Crystal & System & Functional & Quadrupole coupling eQVzz/h of ¹¹⁵In [MHz] & Net spin on the atom (in its Voronoi cell) [electrons] \\
\hline
bixbyite indium oxide & fluorine–molybdenum complex (F_{i}–Mo_{In}), charge +1, spin 1/2, on the In site with 6 O at a mean 2.19 Å, about C1 symmetry, nucleus: In with 6 O at 2.13 to 2.22 Å, 3.42 Å from the atom with the most spin & r2SCAN on HSE06 geometries & 181 & 0.007 \\